We ran WC on Sn on the Sb site (site 5 of 5) in Ga7As2Sb5 (Cm) (1 in 15) (remark: doubtful: it includes the strain energy of another functional's geometry) and found that its substitutional energy is 0.61 eV.
We ran HSE06 on Ga on the In site in indium aluminum carbide (InAl2C) (P6_3/mmc) (1 in 8) and found that its substitutional energy is -0.15 eV.
When Ni on the Cu site in titanium copper hydride (Ti2CuH2) (I4/mmm) (1 in 5) is calculated with optPBE-vdW (remark: doubtful: it relaxed to a cell whose proportions differ from the given one's by over 8%), the substitutional energy is -0.46 eV.
When Ge on the Ga site (site 3 of 3) in ordered In0.625Ga0.375Sb (P1) (1 in 6) is calculated with SCAN+rVV10 (remark: doubtful: it includes the strain energy of another functional's geometry), the substitutional energy is 0.88 eV.
When Bi on the Te site in Ga4SnSb2Te (I-42m) (1 in 4) is calculated with PBEsol, the substitutional energy is 0.81 eV.
When Zr on the Ta site in hafnium tantalum nitride (HfTaN) (P4/nmm) (1 in 8) is calculated with PBEsol, the substitutional energy is 0.33 eV.
When Sb substituting for Ge (site 1 of 2) in HfCo4Ge6 (I-42m) (1 in 18) is calculated with PBEsol, the substitutional energy is 1.10 eV.
We ran HSE06 on Rh on the Ga site in TlSe-type In0.5Ga0.5Te (1 in 8) and found that its substitutional energy is 1.38 eV.
We ran PET-MAD-S 1.6 (machine-learned potential) on Ti on the Sc site (8-fold site) in scandium silicide (Sc5Si3) (P6_3/mcm) (1 in 30) and found that its substitutional energy is 0.32 eV.
When As on the P site in SrHfP2O8 (C2/m) (1 in 6) is calculated with PET-OMat-S (machine-learned potential), the substitutional energy is 4.08 eV.
When Ti substituting for Nb in LiNbO2 (R3m) (1 in 13) is calculated with HSE06 (remark: doubtful: it includes the strain energy of another functional's geometry), the substitutional energy is -0.24 eV.
We ran r2SCAN on Sc on the Ti site in Ti-Ir-Ga compound TiIr2Ga (P4/mmm) (1 in 8) and found that its substitutional energy is -0.60 eV.